First-principles data

Q: What does PET-OMat-S (machine-learned potential) give for NaMoCs2F6 in Fm-3m (biaxially strained by +2.4% in the (111) plane, cell otherwise fixed)?
A: The min. optical phonon freq. at Γ (imag. as negative) is 59.19 cm-1.

Task: estimate the PET-OMat-S (machine-learned potential) result for In2ScAlN4 in R3m.
Answer: min. optical phonon freq. at Γ (imag. as negative) 97.34 cm-1

Q: What does EAM (force field) give for AlCu2Ag in P3m1?
A: The min. optical phonon freq. at Γ (imag. as negative) is 23.15 cm-1.

Task: estimate the PBEsol result for AlYInN3 in P21.
Answer: min. optical phonon freq. at Γ (imag. as negative) 114.4 cm-1

Q: What does SevenNet-0 (machine-learned potential) give for blue gold (In2Au)?
A: The min. optical phonon freq. at Γ (imag. as negative) is 85.26 cm-1.

Q: What does SevenNet-l3i5 (machine-learned potential) give for W2TaN3 in P-3m1?
A: The min. optical phonon freq. at Γ (imag. as negative) is -121.7 cm-1.

Task: estimate the PET-OMat-S (machine-learned potential) result for AlW3C2 in P63/mmc.
Answer: min. optical phonon freq. at Γ (imag. as negative) 36.39 cm-1

Q: What does GFN1-xTB (tight binding) give for rhombohedral molybdenum(IV) sulfide (-0.75% isotropic strain within the (0001) plane) (remark: doubtful: it relaxed to a cell whose proportions differ from the given one's by over 8%)?
A: The min. optical phonon freq. at Γ (imag. as negative) is 242.7 cm-1.

Task: estimate the PET-OMat-S (machine-learned potential) result for Fe2PtCo in Pmmm.
Answer: min. optical phonon freq. at Γ (imag. as negative) 122.5 cm-1

Q: What does PBE give for GaCuSSe in Cc (+1.5% isotropic strain within the (001) plane)?
A: The min. optical phonon freq. at Γ (imag. as negative) is 69.15 cm-1.

Task: estimate the PBEsol result for Sn2GeSi in P-4m2 (-0.5% isotropic strain within the (001) plane).
Answer: min. optical phonon freq. at Γ (imag. as negative) 58.35 cm-1

Task: estimate the SevenNet-l3i5 (machine-learned potential) result for PbGeTi2O6 in P4/mmm.
Answer: min. optical phonon freq. at Γ (imag. as negative) -240.6 cm-1

Task: estimate the PBEsol result for CuIn2 in P-3m1.
Answer: min. optical phonon freq. at Γ (imag. as negative) 60.32 cm-1

Task: estimate the SevenNet-0 (machine-learned potential) result for Pt9FeMn2 in P4/mmm.
Answer: min. optical phonon freq. at Γ (imag. as negative) 44.83 cm-1

Task: estimate the SevenNet-l3i5 (machine-learned potential) result for C11b molybdenum digermanide.
Answer: min. optical phonon freq. at Γ (imag. as negative) 145.9 cm-1

Q: What does LDA give for In3P2As in P3m1 (-0.75% isotropic strain within the (0001) plane)?
A: The min. optical phonon freq. at Γ (imag. as negative) is 41.80 cm-1.